* (2×1) Si0.5Ge0.5(100) with one fluorine atom chemisorbed on each atom of the surface dimers, etch step (*Ge)(*Si)(*SiF)GeF + H(g) → (*Ge)(*SiF)GeHF + *Si• (H• breaking the Ge-Si back bond, from the Ge side), at a site with one Ge that starts bonded to F at 1.75, Si at 2.40, Si at 2.47 and Ge at 2.44 Å, whose 2.40 Å bond breaks, 1.22 nm² cell: r2SCAN+rVV10 (remark: one random arrangement of the alloy) zero-point term in the energy of reaction, referenced to the separated reactants 0.19 eV
* surface reaction HCOOH(ads) → HCO(ads) + OH(ads) on N(CH3)2-covered Mo(110) (4.5 N(CH3)2 per nm²), simulation cell of 1.12 nm² in the surface plane: optB88-vdW//rev-vdW-DF2 (remark: the same calculation in rev-vdW-DF2 missed its lab check on clean surfaces' barriers; the layer rearranges into a higher form than its reference, and a lower one may exist; any barrier to entering the layer is left out) saddle-point energy with respect to the gaseous reactant -0.59 eV
* Ir(hfac)(CO)2 adsorbed on Ir(211) precovered with 2.2 B per nm², 1.82 nm² cell, hfac: hexafluoroacetylacetonate: r2SCAN+rVV10//rev-vdW-DF2 (remark: the same calculation in rev-vdW-DF2 missed its lab check on clean surfaces; an adsorbed state may be short-lived; it binds differently on the clean surface) adsorption energy difference from the bare surface (positive if weaker) 1.11 eV
* amorphous In-Ga-Zn oxide (In:Ga:Zn = 1:3:2), O atom (bonded to 2 Ga and 1 Zn; 2.56 Å from the defect) at an O vacancy with one H 3.9 Å away (charge -1; as H on metal; the missing O was bonded to 1 Ga and 3 Zn; the metals nearest to the vacant site are Ga at 1.6 Å, Zn at 1.6 Å, Ga at 2.0 Å, Ga at 3.2 Å and Ga at 3.3 Å): r2SCAN meta-GGA (remark: not checked against measurements; a learned potential made the glass; it may ionize in a larger cell; metals trap two of the electrons, and in HSE06 such forms are almost never as stable as charge +1; without the cell's charged background, about 0.2 eV higher per unit of positive charge; with the core hole its sign may differ) initial-state O 1s core-level shift (CLS) from the mean O binding energy in the defect-free film -0.23 eV, O 1s binding energy shift in the initial-state approximation, relative to the same atom without the defect -0.32 eV